Simulation summary

We ran r²SCAN+SOC on MgZrPtAg(110) [F-43m] (slab thickness = 7.0 Å) and found that its E_vac − E_F is 3.98 eV. When RbInPo(001) [Cmcm] (slab thickness = 11.0 Å) is calculated with HSEsol (remark: doubtful: this k-mesh is coarse for a metal), the electron affinity (EA) is 2.75 eV. When Ti6In2N(10-10) [P-3m1] (slab thickness = 15.3 Å) is calculated with r²SCAN+D3(BJ)-ATM, the DOS within ~0.2 eV of E_F is 1.218 states/eV per atom. When MgSb2F8 [C2/m] is calculated with SCAN (remark: doubtful), the directionally averaged hole effective mass (harmonic mean) is 3.210 m₀. When Pb4GeSe5 [I4] is calculated with PBEsol (remark: without LO-TO splitting), the highest phonon wavenumber at q = 0 (without LO–TO splitting) is 151 cm^-1. We ran HISS on a (010) film of TiSiO4 (ca. 9 Å thick, in the ordered crystal's own setting, outermost O sites occupied by Se) (remark: doubtful: the run may have ended in a false, metastable or unconverged electronic or spin state) and found that its largest atomic spin magnetic moment is 0.725 Bohr magnetons. We ran PBEsol on V6PdAl [Pm-3] and found that its DOS within ~0.4 eV of E_F is 1.323 states/eV per atom. We ran PBEsol on the (110) surface of CoNiGeSi [Pmm2] (8.9 Å film) and found that its E_surf is 1.29 J m-2. We ran PBEsol on La2Cr4SiGe3C2 [I4mm] and found that its volume is 14.6 Å³/atom. When neutral S on the Sn site (site 3 of 3) in TiSn3S8 [P3m1] (48-atom supercell, elemental reference states) is calculated with HSE06+D3(BJ) (remark: doubtful: it includes the strain energy of another functional's geometry), the energy of formation is 3.64 eV. We ran PET-MAD-S 1.6+D3(BJ) (machine-learned potential) on a sheet of Zr2TiS6 [C2/m] (1 layer) and found that its enthalpy of formation is -1.69 eV/atom. When ScCoBN(100) [P4/nmm] (slab thickness = 9.9 Å) is calculated with PET-OMat-S (machine-learned potential), the E_surf is 2.08 J m-2.